Simulation summary

[DFT (r2SCAN)] Ta3Al2C [P4_132], at T = 300 K: heat-carrier mean free path (median) = 97 nm, κ-weighted median phonon speed = 3.1 km s⁻¹, median phonon lifetime (heat-carrying modes) = 33 ps
[DFT (r2SCAN)] NaTbO2 [I4_1/amd], at T = 300 K: heat-carrier mean free path (median) = 77 nm, κ-weighted median phonon speed = 3.0 km s⁻¹, median phonon lifetime (heat-carrying modes) = 25 ps
[DFT (r2SCAN)] Na3Cd2SbO6 [C2/m], at T = 300 K: heat-carrier mean free path (median) = 41 nm, κ-weighted median phonon speed = 3.1 km s⁻¹, median phonon lifetime (heat-carrying modes) = 12 ps
[r2SCAN+U] CaMg6NiO8 [P4/mmm], at T = 600 K: heat-carrier mean free path (median) = 40 nm, κ-weighted median phonon speed = 5.3 km s⁻¹, median phonon lifetime (heat-carrying modes) = 8.2 ps
[r2SCAN+rVV10] Ba2MgGa2As4 [C2/m], at T = 300 K: heat-carrier mean free path (median) = 15 nm, κ-weighted median phonon speed = 2.0 km s⁻¹, median phonon lifetime (heat-carrying modes) = 6.6 ps
[r2SCAN+U] Ni2Co(PO4)2 [P2_1], at T = 600 K: heat-carrier mean free path (median) = 17 nm, κ-weighted median phonon speed = 3.3 km s⁻¹, median phonon lifetime (heat-carrying modes) = 4.4 ps
[r2SCAN+rVV10] cupric selenite (CuSeO3) [P2_1/c], at T = 300 K: heat-carrier mean free path (median) = 33 nm, κ-weighted median phonon speed = 2.1 km s⁻¹, median phonon lifetime (heat-carrying modes) = 12 ps
[r2SCAN+rVV10] SrY2Se4 [Cmcm], at T = 600 K: heat-carrier mean free path (median) = 4.2 nm, κ-weighted median phonon speed = 1.9 km s⁻¹, median phonon lifetime (heat-carrying modes) = 2.4 ps
[r2SCAN+U] Ba2CoF6 [Cmce], at T = 300 K: heat-carrier mean free path (median) = 16 nm, κ-weighted median phonon speed = 2.2 km s⁻¹, median phonon lifetime (heat-carrying modes) = 5.5 ps
[r2SCAN+U] Ni2ZrSnO6 [R3], at T = 600 K: heat-carrier mean free path (median) = 37 nm, κ-weighted median phonon speed = 3.4 km s⁻¹, median phonon lifetime (heat-carrying modes) = 8.0 ps
[r2SCAN+U] CaCrB3O7 [Cmme], at 600 K: heat-carrier mean free path (median) = 4.9 nm, κ-weighted median phonon speed = 4.4 km s⁻¹, median phonon lifetime (heat-carrying modes) = 1.5 ps
[DFT (r2SCAN)] strontium zincate (SrZnO2) [Pnma], at T = 600 K: heat-carrier mean free path (median) = 10 nm, κ-weighted median phonon speed = 2.8 km s⁻¹, median phonon lifetime (heat-carrying modes) = 3.2 ps
[r2SCAN+rVV10] ordered Hg0.5Cd0.5Te0.5Se0.5 [R3m], at T = 300 K: heat-carrier mean free path (median) = 7.9 nm, κ-weighted median phonon speed = 1.3 km s⁻¹, median phonon lifetime (heat-carrying modes) = 4.8 ps
[r2SCAN+rVV10] CrSb2S6 [C2/m], at T = 600 K: heat-carrier mean free path (median) = 25 nm, κ-weighted median phonon speed = 2.7 km s⁻¹, median phonon lifetime (heat-carrying modes) = 7.8 ps
[DFT (r2SCAN)] MnRh2Te2Se2 [C2/m], at T = 600 K: heat-carrier mean free path (median) = 8.0 nm, κ-weighted median phonon speed = 2.0 km s⁻¹, median phonon lifetime (heat-carrying modes) = 3.7 ps
[r2SCAN+U] SrMoSbO6 [P-31c], at T = 300 K: heat-carrier mean free path (median) = 16 nm, κ-weighted median phonon speed = 2.8 km s⁻¹, median phonon lifetime (heat-carrying modes) = 5.9 ps
[r2SCAN+rVV10] Cs4Au2BiSb [Amm2], at T = 300 K: heat-carrier mean free path (median) = 7.2 nm, κ-weighted median phonon speed = 1.0 km s⁻¹, median phonon lifetime (heat-carrying modes) = 6.6 ps
[r2SCAN+rVV10] vacancy-ordered double perovskite cesium hexabromoplatinate(IV) [Fm-3m], at T = 300 K: heat-carrier mean free path (median) = 12 nm, κ-weighted median phonon speed = 1.3 km s⁻¹, median phonon lifetime (heat-carrying modes) = 8.7 ps
[r2SCAN+U] SrZnMnF6 [P312], at 300 K: heat-carrier mean free path (median) = 15 nm, κ-weighted median phonon speed = 2.4 km s⁻¹, median phonon lifetime (heat-carrying modes) = 5.7 ps
[DFT (r2SCAN)] trisodium hexachlororhodate (Na3RhCl6) [P-31c], at T = 300 K: heat-carrier mean free path (median) = 16 nm, κ-weighted median phonon speed = 1.7 km s⁻¹, median phonon lifetime (heat-carrying modes) = 9.0 ps
[r2SCAN+U] ZnNiFe4O8 [R3m], at T = 300 K: heat-carrier mean free path (median) = 180 nm, κ-weighted median phonon speed = 3.8 km s⁻¹, median phonon lifetime (heat-carrying modes) = 42 ps
[DFT (r2SCAN)] Y2ZrO5 [Pnma], at T = 300 K: heat-carrier mean free path (median) = 37 nm, κ-weighted median phonon speed = 3.7 km s⁻¹, median phonon lifetime (heat-carrying modes) = 9.3 ps
[DFT (r2SCAN)] BaCuF5 [Immm], at T = 300 K: heat-carrier mean free path (median) = 2.5 nm, κ-weighted median phonon speed = 2.0 km s⁻¹, median phonon lifetime (heat-carrying modes) = 1.3 ps
[DFT (r2SCAN)] Na2Tm2B2TeO10 [P2_1/c], at T = 300 K: heat-carrier mean free path (median) = 32 nm, κ-weighted median phonon speed = 2.7 km s⁻¹, median phonon lifetime (heat-carrying modes) = 9.6 ps
[DFT (r2SCAN)] Hf2NiRuSb2 [I-42d], at T = 600 K: heat-carrier mean free path (median) = 33 nm, κ-weighted median phonon speed = 2.5 km s⁻¹, median phonon lifetime (heat-carrying modes) = 11 ps
[DFT (r2SCAN)] antiperovskite Ca3BiN [Pm-3m], at T = 300 K: heat-carrier mean free path (median) = 9.2 nm, κ-weighted median phonon speed = 2.6 km s⁻¹, median phonon lifetime (heat-carrying modes) = 7.9 ps
[r2SCAN+U] Na2Mn3Cl8 [R-3m], at T = 300 K: heat-carrier mean free path (median) = 13 nm, κ-weighted median phonon speed = 2.2 km s⁻¹, median phonon lifetime (heat-carrying modes) = 5.6 ps
[r2SCAN+rVV10] Hg2SiTe4 [I-4], at T = 300 K: heat-carrier mean free path (median) = 85 nm, κ-weighted median phonon speed = 1.5 km s⁻¹, median phonon lifetime (heat-carrying modes) = 44 ps
[DFT (r2SCAN)] Cr2ZrS4 [C2/m], at T = 300 K: heat-carrier mean free path (median) = 31 nm, κ-weighted median phonon speed = 3.2 km s⁻¹, median phonon lifetime (heat-carrying modes) = 8.6 ps
[DFT (r2SCAN)] LiMoRuGa [F-43m], at T = 300 K: heat-carrier mean free path (median) = 57 nm, κ-weighted median phonon speed = 2.9 km s⁻¹, median phonon lifetime (heat-carrying modes) = 18 ps
[DFT (r2SCAN)] FeCo [Fd-3m], at T = 300 K: heat-carrier mean free path (median) = 47 nm, κ-weighted median phonon speed = 2.9 km s⁻¹, median phonon lifetime (heat-carrying modes) = 16 ps
[DFT (r2SCAN)] anticotunnite dimagnesium silicide, at T = 300 K: heat-carrier mean free path (median) = 8.0 nm, κ-weighted median phonon speed = 3.3 km s⁻¹, median phonon lifetime (heat-carrying modes) = 2.3 ps